Calculated properties

[r2SCAN+rVV10] structurally rearranged OH-functionalized amorphous SiO2 that has adsorbed 0.7 HF molecules per square nanometer, periodic surface cell, 1.45 nm² in area (remark: a rebuilt layer, which a real surface needn't reach; one patch of a glass that a learned potential made): vacuum-level shift ΔE_vac from the unmodified surface, with the slab-interior potential as reference = 0.35 eV
[RPBE//r2SCAN+rVV10] F-exchanged OH,H-co-terminated Si(100)-(2×1) (one OH and one H per dimer, every OH on the same side of the row) with 0.8 OH per nm² converted to F, periodic surface cell, 1.18 nm² in area (remark: r2SCAN+rVV10 missed its lab check on level shifts): vacuum-level shift ΔE_vac from the unmodified surface, with the slab-interior potential as reference = 0.24 eV
[rev-vdW-DF2//r2SCAN+rVV10] HF-treated amorphous HfO2 (bare before treatment, 15.1 HF/nm² adsorbed), periodic surface cell, 1.20 nm² in area (remark: a rebuilt layer, which a real surface needn't reach; one patch of a glass that a learned potential made): vacuum-level shift ΔE_vac from the unmodified surface, with the slab-interior potential as reference = 0.32 eV
[rev-vdW-DF2//r2SCAN+rVV10] initially bare MgO(100), after adsorbing 8.5 HCl per nm², 1.41 nm² cell (remark: a rebuilt layer, which a real surface needn't reach): vacuum-level shift ΔE_vac from the unmodified surface, with the slab-interior potential as reference = 2.04 eV
[r2SCAN+rVV10] (0001) surface of α-Al2O3 with 0.7 HCl per nm² adsorbed on the clean surface, periodic surface cell, 1.37 nm² in area: vacuum-level shift ΔE_vac from the unmodified surface, with the slab-interior potential as reference = 0.66 eV
[HSE06//r2SCAN+rVV10] initially clean AlN(10-10) with 3.2 adsorbed HBr molecules per nm², periodic surface cell, 0.93 nm² in area: vacuum-level shift ΔE_vac from the unmodified surface, with the slab-interior potential as reference = 1.18 eV
[RPBE//r2SCAN+rVV10] hydroxylated bixbyite In2O3(111), with 3.4 bridging OH per nm², after adsorbing 4.5 HF per nm², 1.78 nm² cell (remark: a rebuilt layer, which a real surface needn't reach): vacuum-level shift ΔE_vac from the unmodified surface, with the slab-interior potential as reference = 1.20 eV
[r2SCAN+rVV10] S-substituted monoclinic ZrO2(-111) (0.8 O/nm² replaced, initially bare surface), periodic surface cell, 1.33 nm² in area: vacuum-level shift ΔE_vac from the unmodified surface, with the slab-interior potential as reference = 0.27 eV